When a substitutional Fe impurity at the Ta site (Fe_Ta) in TaC in Fm-3m is calculated with RPBE on r²SCAN geometries, the μ(Fe) is 2.81 Bohr magnetons.